Formula, Space group, Method, Bulk modulus B [GPa]
PbSn3Te4, "Pm-3m, #221", r2SCAN+rVV10, 46
Cu2Mo4O13, "P-1, #2", DFT-r2SCAN, 37
Ba5V3O13, P63/m, r2SCAN+U, 64
FeGa7(BAs4O16)(AsO4)5, "P1, #1", r2SCAN+U, 40
Li2ZnGeSe4, "I-4, #82", r2SCAN+rVV10, 40
Na2O2, Cmce, DFT-PBEsol, 48
Cs2Zn3Se4, "Ibam, #72", r2SCAN+rVV10, 30
KTiAs2, "P63/mmc, #194", DFT-r2SCAN, 46